Computed values

Formula & System & Functional & Remark & Result \\
\hline
P21/c ZrO2 with 6.25% of the cations replaced by Co, charge-balanced by O vacancies at 3.12% site concentration & fully relaxed, single Zr30Co2O62 SQS & r2SCAN+rVV10 & not checked against measurements & total energy relative to the ferroelectric orthorhombic phase (Pca21) -39.7 meV per formula unit \\
TS2 (aqueous Si–Ge cleavage by OH⁻, SiHF2-GeH3 cluster model of SiGe) & 3 further explicit waters, etchant at 1 mol/L, associative path; at this point: Si-Ge breaks & B3LYP-D4/C-PCM & - & interatomic distance r(Si-Ge) for the bond to the departing group 3.262 Å; modulus of the imaginary frequency ω_i 60 cm-1 \\
corundum-type gallium(III) oxide & As substituting for O (As_O), q = -1, defect density 1×10²⁰ cm⁻³, without phonon-carrier scattering, orientational average & PBEsol (partly with r2SCAN force constants) + T-matrix and Boltzmann transport & the same calculation in r2SCAN missed its lab check on dopants that give free carriers; the defect's scattering is probably a little low & κ_L at 200 K 15.5 W/(m K); κ_L at 400 K 8.34 W/(m K); κ_L at 600 K 5.92 W/(m K) \\
gaseous SeMe(iPr)⁻ & doublet, in loosely held pieces, anion of: isopropyl(methyl)selenium & ωB97X-D3(BJ) & the ion is at best metastable & shortest selenium–carbon distance 1.964 Å \\
vapor-phase reaction of the trimethylenemethane complex Ru(TMM)(CO)2 with N2H4 yielding Ru(NH2)2(TMM)(CO)2 & tmm: trimethylenemethane & ωB97X-D3(BJ) & - & q_Hirshfeld(Ru) in the first reactant 0.34 e; d(N–N) of the reacting bond in the second reactant 1.42 Å; Mayer bond order (MBO) of the second reactant's reacting N–N bond 1.08; reaction-site N charge in the second reactant from Hirshfeld population analysis -0.23 e \\
a-In–Ga–Zn–O with cation ratio In:Ga:Zn = 4:2:3 & Ga atom (bonded to 5 O; 2.95 Å from the defect) at an O vacancy holding two H (charge 0; as two H on metals; the missing O was bonded to 3 In and 1 Zn; nearest metals Zn at 2.1 Å, In at 2.2 Å, In at 2.3 Å, In at 2.5 Å and Zn at 3.1 Å) & LAK on r2SCAN geometries & such values missed their lab check; a learned potential made the glass & C_Q(⁷¹Ga) 13.1 MHz \\
4H-silicon carbide & Cu substituting for Si (Cu_Si), hexagonal Si site, spin moment 3 μB in charge state 0 and 2 μB in charge state -1 & HISS + one-dimensional multiphonon theory with HSE06 coupling & other routes probably dominate; such values missed their lab check badly, and real capture can be far faster & direct NMP hole capture cross section, 300 K, charge state -1 2e-23 cm² \\
gaseous formic acid (HCOOH) & C atom (bonded to H and 2 O), isolated molecular species & RPBE ΔSCF on r2SCAN+rVV10 geometries & - & C 1s photoelectron peak position on a vacuum-referenced binding-energy scale calibrated with one experimental line 295.44 eV; C 1s CLS relative to C coordinated to 4 H in an isolated CH4 molecule 4.59 eV \\
a free-standing (100) film of 7 cation layers cut from cubic (fluorite, Fm-3m) CeO2 & bare & one-shot HSE06 on r2SCAN+rVV10 orbitals and geometries & this method missed its lab check; the k-mesh can miss a band edge & depth of the bulk valence band maximum below the average of the two surface vacuum levels 8.14 eV \\
OH-terminated amorphous SiO2 (4.1 OH nm⁻²) & C atom (in C8H11O2Si; bonded to H and 2 C; one of 5 alike) of the adsorbed product of the step O-H* + SiPh(OMe)3 → O-SiPh(OMe)2* + MeOH, surface concentration Γ = 0.69 nm⁻² & r2SCAN ΔSCF on r2SCAN+rVV10 geometries & its lab check passed, but had no case like this; one small patch, and a learned potential made the glass; the surface is metastable, as it has a lower form; the product may have lower forms & C 1s binding energy (referenced to the vacuum level of the adsorbate-free surface, calibrated to one measured line) 289.80 eV \\
reduced-density amorphous InGaZnO4 (ρ = 4.75 g cm⁻³) & O atom (bonded to 2 In and 2 Zn at 2.02 to 2.20 Å), quenched sample no. 7, free of defects & HSE06 on r2SCAN geometries & such values missed their lab check; a learned potential made the glass & ¹⁷O quadrupole coupling C_Q (eQV_zz/h) 2.21 MHz \\
4L-MoSe2 in the AbA-BcB-CbC-BcB configuration & site order: bottom to top, uppercase = anion & r2SCAN+rVV10 & - & lattice constant (fixed at the monolayer value) 3.302 Å \\
oxygen-deficient Al-doped rutile TiO2 (2 Ti-site Al and 1 O vacancy in 16 f.u.) & coherent (110) epitaxy on MoO2, most stable of the configurations tested, P1, ideal rutile setting with a ≤ b, single-domain state at 0 K, strain held fixed & DFT-PBEsol & the same calculation in r2SCAN+rVV10 missed its lab check; the rutile cell can't hold a distortion that may lower it; functionals disagree on whether it's polar; for one orientation of the dopants; the cell is polar, so this may be a frozen ferroelectric's response; undoped rutile TiO2 comes out much too soft & average static dielectric constant 163; out-of-plane static κ 66.5; static dielectric constant ε_0 in the a direction 164; total (electronic + ionic) dielectric constant along b 152; static ε_r along c 174 \\
polar orthorhombic Hf0.5Zr0.5O2 (No. 29) with 3.12% of the anions replaced by N and 1.56% of the O sites vacant to balance charge & zero stress, single Hf16Zr16O61N2 SQS, single domain, axis 1 ∥ long axis, axis 3 ∥ P (fluorite reference) & DFT-PBEsol & not checked against measurements & elastic constant C11 379 GPa; elastic constant C22 383 GPa; elastic constant C33 386 GPa; elastic constant C23 132 GPa; elastic constant C13 119 GPa; elastic constant C12 151 GPa \\
Ru(0001) with 1 ML of H in fcc sites & C atom (in C7H20NSi, which has no bond to the surface; bonded to 3 H and C; one of 2 alike) of reacted SiMe3(NEt2) (turned into C7H20NSi (with H from the slab, with no bond to the surface)), surface concentration Γ = 0.99 nm⁻² & r2SCAN ΔSCF on r2SCAN+rVV10 geometries & not checked against measurements; other products may be lower & initial-state part of the C 1s shift (relative to C bonded to 3 H and C in gaseous SiMe3(NEt2), after adding the adsorbate-free surface's work function) 2.50 eV \\
single gas-phase pair of neutral P and In atoms & zero of energy at infinitely separated atoms, lowest electronic state obtained & scalar-relativistic ωB97M-V & not checked against measurements & interaction energy ΔE_int at 0.6 Å 795.9 eV; interaction energy ΔE_int at 0.7 Å 487.6 eV; interaction energy ΔE_int at 0.8 Å 293.4 eV; interaction energy ΔE_int at 0.9 Å 178.5 eV; interaction energy ΔE_int at 1 Å 111.6 eV; interaction energy ΔE_int at 1.1 Å 71.71 eV \\
ligand-exchange reaction Si(CH3)3(N(CH3)2) + AlH3 → SiH(CH3)2(N(CH3)2) + AlH2(CH3) in the gas phase & - & CCSD(T)//ωB97X-D3(BJ) & not checked against measurements & enthalpy change from reactants to products at 298 K 3.5 kJ/mol \\
CH3NCH2 + O → CH3NCH + OH reaction with all species adsorbed on Mo(321) & - & rev-vdW-DF2 & not checked against measurements & energy of reaction with all species adsorbed separately 0.31 eV \\
superlattice built from repeated rutile TiO2/SnO2 (110) bilayers & period: 2 + 1 cation planes, stress: zero, space group: P2/m & DD-PBE0 on r2SCAN+rVV10 geometries & not checked against measurements; the rutile cell can't hold a distortion that may lower it & computed energy band gap 3.64 eV \\
HI adsorbed at the Ni-terminated (100) face of δ-Ni2Si, with axes b < a < c & - & r2SCAN+rVV10//rev-vdW-DF2 & the same calculation in rev-vdW-DF2 missed its lab check on binding energies & G_ads (harmonic), 10 Pa, 200 °C 0.19 eV; G_ads (harmonic), 10 Pa, 300 °C 0.40 eV; G_ads (harmonic), 10 Pa, 400 °C 0.61 eV \\
polar Pca2₁ Hf0.5Zr0.5O2 containing Gd on 6.25% of cation sites together with compensating O-site vacancies on 1.56% of O sites & (001) layer under equibiaxial strain of -3%, one Hf15Zr15Gd2O63 special quasi-random cell, domain-wall-free switching with interchange of spacer and polar sublayers & DFT-PBEsol & the same calculation in r2SCAN+rVV10 missed its lab check; real films switch at far lower fields & intrinsic switching field from the maximum slope of the energy path, forward 10.5 MV/cm; homogeneous-switching coercive field from the path's steepest slope, backward 6.9 MV/cm \\
interstitial hydrogen in amorphous indium gallium zinc oxide (In:Ga:Zn = 2:3:1) & charge state -1, H forms a hydroxyl on an O with three Ga neighbours (2.02, 2.04, 2.23 Å), nearest other O 2.46 Å from H & DFT-r2SCAN & a learned potential made the glass; this method's wavenumbers just missed their lab check & harmonic O–H bond-stretching wavenumber 3631 cm-1; d(O–H) 0.969 Å; Bader charge on H 0.55 e \\
H interstitial in an electrode/dielectric/electrode stack of amorphous HfO2 between Ti3AlC(001) & z = 9.2 Å from the electrode's outer plane, interface 1, within a-HfO2, 7.2×10¹³ cm⁻² & DFT-HSE06 & one site in one model; run without spin & equilibrium defect charge state at the electrode's Fermi level -1 e; Bader electrons gained by the electrode from the defect -0.10; nearest-neighbor distance of the H atom, to Hf 2.03 Å; net Bader charge of the H atom -0.60 e \\
gas-phase dissociation HfCpBr2⁻ → HfBr2 + Cp⁻ & - & ωB97M-V//ωB97X-D3(BJ) & not checked against measurements; a ground state's spin is unsure; spin-contaminated & dissociation energy (T = 0 K) 3.64 eV \\